Calculated properties

* Ba3Pd4Zn2 in C2/m: r²SCAN volume-normalized absorption cross section of a small nanosphere in water (400–700 nm) 23 μm²/μm³, volume-normalized absorption cross section of a small nanosphere in water (700–1350 nm) 8.4 μm²/μm³
* Ca2PdZn7 in P-4m2: r²SCAN volume-normalized absorption cross section of a small nanosphere in water (400–700 nm) 27 μm²/μm³, volume-normalized absorption cross section of a small nanosphere in water (700–1350 nm) 2.3 μm²/μm³
* SrLa2YRu in P4/mmm: r²SCAN volume-normalized absorption cross section of a small nanosphere in water (400–700 nm) 17 μm²/μm³, volume-normalized absorption cross section of a small nanosphere in water (700–1350 nm) 6.9 μm²/μm³
* Ni3FeSe4 in P-43m: r²SCAN volume-normalized absorption cross section of a small nanosphere in water (400–700 nm) 28 μm²/μm³, volume-normalized absorption cross section of a small nanosphere in water (700–1350 nm) 9.3 μm²/μm³
* La4SiTeSe2 in P2/m: r2SCAN+rVV10 volume-normalized absorption cross section of a small nanosphere in water (400–700 nm) 16 μm²/μm³, volume-normalized absorption cross section of a small nanosphere in water (700–1350 nm) 15 μm²/μm³
* Ni6Zn2Al in P-62m: r²SCAN volume-normalized absorption cross section of a small nanosphere in water (400–700 nm) 24 μm²/μm³, volume-normalized absorption cross section of a small nanosphere in water (700–1350 nm) 4.9 μm²/μm³
* Sc2Mg3Ga3 in Pm: r²SCAN volume-normalized absorption cross section of a small nanosphere in water (400–700 nm) 13 μm²/μm³, volume-normalized absorption cross section of a small nanosphere in water (700–1350 nm) 4.7 μm²/μm³
* Pt3CuZn2 in P4/mmm: r²SCAN volume-normalized absorption cross section of a small nanosphere in water (400–700 nm) 18 μm²/μm³, volume-normalized absorption cross section of a small nanosphere in water (700–1350 nm) 5.8 μm²/μm³